Computed values

[r²SCAN+rVV10 shifted to the HSE06 gap] C₂₆H₂₀N₆ (space group P-1): refractive index at 589 nm for light polarized at 6° to a = 1.23, 589 nm refractive index for polarization 56° off the c-axis = 1.80, 589 nm refractive index for polarization 35° off the c-axis = 2.06
[r²SCAN+rVV10 shifted to the HSE06 gap] Ho1 K2 Te4 Y1 (space group P2/m): refractive index along c* at a wavelength of 589 nm = 2.57, refractive index for 589 nm light polarised parallel to the b-axis = 2.87, index of refraction along a at a wavelength of 589 nm = 2.87
[r²SCAN+rVV10 shifted to the HSE06 gap] C₁₄H₁₀BrN₃ (space group Cc): 589 nm refractive index for polarization 39° off the c-axis = 1.65, refractive index for 589 nm light polarised parallel to the b-axis = 2.36, refractive index at 589 nm for light polarized at 40° to a = 2.68
[r²SCAN+rVV10 shifted to the HSE06 gap] C₉H₁₂CuN₂O₇ (space group P-1): refractive index for 589 nm light polarised at an angle of 41° to the b-axis = 1.46, refractive index for 589 nm light polarised at an angle of 51° to the b-axis = 1.74, refractive index at 589 nm for light polarized at 49° to a = 1.79
[r²SCAN+U+rVV10 shifted to the HSE06 gap] Co1 Mn5 O12 (space group C2/m): refractive index along c* at a wavelength of 589 nm = 2.33, index of refraction along a at a wavelength of 589 nm = 2.98, refractive index for 589 nm light polarised parallel to the b-axis = 2.98
[r²SCAN shifted to the HSE06 gap] Ac2ZrP2N6 (space group R-3m): refractive index at 589 nm (E ⊥ c) = 2.66, refractive index at 589 nm for light polarized along c = 2.57
[r²SCAN+rVV10 shifted to the HSE06 gap] RbAg2TaS4 (space group Ama2): index of refraction along a at a wavelength of 589 nm = 2.32, refractive index for 589 nm light polarised parallel to the b-axis = 2.39, refractive index at 589 nm for light polarized along c = 2.41
[r²SCAN shifted to the HSE06 gap] sodium metasilicate (Na₂SiO₃) (space group Cmc2₁): index of refraction along a at a wavelength of 589 nm = 1.53, refractive index for 589 nm light polarised parallel to the b-axis = 1.53, refractive index at 589 nm for light polarized along c = 1.52 [measured: refractive index = 1.52 (orthorhombic, single listed value), refractive index = 1.52 (at 589 nm)]